First-principles data

Formula	System	Method	Remark	net Bader charge of the reacting Mo atom at the TS [e]	net Bader charge of the reacting Cl atom at the TS [e]
clean C54-TiSi2(001) surface	reaction MoO2Cl2 → MoO2Cl* + Cl* at a full inhibitor layer of acetic acid (bound by AcOH → C2H3O2* + H*; 3.2 per nm²), less one molecule per cell,, 1.57 nm² cell	r2SCAN+rVV10	the slab has a lower form	1.40	-0.62
bare Pt(111)	reaction MoCl5 → MoCl4* + Cl* at a full inhibitor layer of bis(dimethylamino)dimethylsilane (bound by SiMe2(NMe2)2 → SiC6H17N2* + ½ H2; 1.2 per nm²), 1.67 nm² cell	r2SCAN+rVV10	-	1.70	-0.47